Calculated properties

compound  system  functional  remark  result
bare MgO(100)  top Mg atom (originally bonded to 5 O) carrying 1 tfac (the surface has 1 H on its O atoms; tfac = trifluoroacetylacetonate), 1.41 nm² cell  r2SCAN+rVV10  -  Bader charge of the Mg atom 1.76 e; total Bader charge of the ligands -0.98 e; outward displacement of the Mg atom 0.14 Å; length of the Mg atom's shortest bond to the surface 2.03 Å; number of the Mg atom's remaining bonds to the surface 5
regular As-As bond with added 2 H near the interface of Al2O3 on As-terminated In0.5Ga0.5As(001)  1.2 Å into the In0.5Ga0.5As from interface 1, the upper As-terminated (001) face of In0.5Ga0.5As against Al2O3  HSE06  one site in one model; one charge is only metastable; this method missed its lab check  transition level above valence band of In0.5Ga0.5As (+1/0) -0.07 eV